Calculated properties

Crystal, System, Method, Remark, "Core-level Hf 4f7/2 binding energy (from the vacuum level of the adsorbate-free surface, calibrated to one measured line) [eV]"
"HfO2(001) (monoclinic, fluorinated, bridging F: 7.6 nm⁻²)", "surface Hf atom (bonded to 4 O and 2 F, and to F of the adsorbate; 1.0 Å below the adsorbate-free surface's top heavy atom) beside reacted MoF6 (split into F5Mo (on Hf and O) and F (on Hf)), coverage 0.95 × 10¹⁴ cm⁻²", PBEsol ΔSCF on r2SCAN+rVV10 geometries, "its lab check passed, but had no case like this; one of several forms of this termination; the surface is metastable, as it has a lower form; its calibration, in a metal, may not carry over; other products may be lower; less sure for a transition metal in a compound", 22.31